Calculated properties

| Crystal | Symmetry | Case | Functional | Remark | Q at fixed vacancy concentration [eV] |
|---|---|---|---|---|---|
| ScAl | Pm-3m, #221 | Hf diffusion by exchange with a vacancy, on Sc's site, paired with a vacancy of Sc | RPBE on r2SCAN geometries | the same calculation in r2SCAN missed its lab check; the whole cell distorts, so it may depend on the cell's size | 1.43 |
| hafnium diboride | P6/mmm, #191 | Zn diffusion by exchange with a vacancy, on Hf's site, paired with a vacancy of Hf | DFT (r2SCAN) | this method missed its lab check; may not be converged with the cell's size; an upper bound | 5.10 |
| TaN | P-62m | Ru migration by the vacancy mechanism, on Ta's site, paired with a vacancy of Ta | PBEsol on r2SCAN geometries | the same calculation in r2SCAN missed its lab check; may not be converged with the cell's size | 3.63 |
| zirconium(III) nitride | Fm-3m, #225 | Be diffusion by exchange with a vacancy, on Zr's site, paired with a vacancy of Zr | optB86b-vdW on r2SCAN geometries | the same calculation in r2SCAN missed its lab check | 2.96 |